1. an adatom of F on free-standing monolayer 1T-PtSe2: hybrid DFT (HSE06) (remark: not checked against measurements) binding energy of the free neutral atom to the sheet (positive if bound) 1.79 eV
2. short-circuited Ag/BaTiO3/Ag heterostructure (tetragonal P4mm film, all layers (001)-oriented), 17 cation planes thick, ending in TiO2, fcc Ag strained to fit the film, abrupt single-domain model: RPBE on r2SCAN+rVV10 geometries (remark: not checked against measurements; sensitive to the k-mesh; sensitive to spin; carriers spilled into the film in r2SCAN+rVV10, so barriers and fields reflect a pinned band edge, not the interface) out-of-plane electric field in the film (negative when opposite to the polarization) -0.2 MV/cm
3. BBB(ads) on CoAl(110) with Al/Co termination: RPBE//rev-vdW-DF2 (remark: the same calculation in rev-vdW-DF2 missed its lab check) E_f (vs. BH3(g), H2(g)) -2.02 eV
4. gas-phase ion-pair formation e⁻ + TiH(NHMe)3 → Ti(NHMe)3⁺ + H⁻ + e⁻: B2GP-PLYP-D3(BJ)//ωB97X-D3(BJ) (remark: not checked against measurements) thermochemical threshold Eth(0 K) 7.90 eV
5. self-trapped holes (a peroxide at charge +2) in amorphous In-Ga-Zn oxide (In:Ga:Zn = 3:1:1), on atoms within a few Å of an O site at the top of the valence band, originally bonded to Zn at 1.93 Å, In at 2.15 Å, In at 2.22 Å, In at 2.26 Å, Fermi level at the conduction band minimum, against the perfect film: hybrid DFT (HSE06) (remark: a learned potential made the glass; not checked against measurements, and a related check on crystals missed; one site in one model) energy of formation for charge state +2 2.79 eV
6. clean Cu(111) surface, reaction PhCOOH → C7H5O2* + H* (by C-H scission; PhCOOH = benzoic acid), 0.88 nm² slab cell, gas phase at 10 Pa: transition-state theory on rev-vdW-DF2//r2SCAN+rVV10 (remark: this method missed its lab check on sticking probabilities; assumes that the H is carried off; with estimated vibrations) log10 of the net turnover frequency in s⁻¹ at 150 °C, neglecting competing reactions -10.5, log10 of the net turnover frequency in s⁻¹ at 250 °C, neglecting competing reactions -8.6, log10 of the net turnover frequency in s⁻¹ at 350 °C, neglecting competing reactions -7.2, log10 of the net turnover frequency in s⁻¹ at 450 °C, neglecting competing reactions -6.2
7. amorphous In-Ga-Zn oxide (In:Ga:Zn = 2:3:1), O atom (bonded to 2 Ga and 1 Zn at 1.84 to 1.87 Å), defect-free, quenched sample 2: LAK on r2SCAN geometries (remark: such values missed their lab check; a learned potential made the glass) C_Q(¹⁷O) 5.17 MHz
8. gaseous HfH(NMe2)3, name: tris(dimethylamido)hydridohafnium: ωB97X-D3(BJ) vibrational zero-point energy 6.851 eV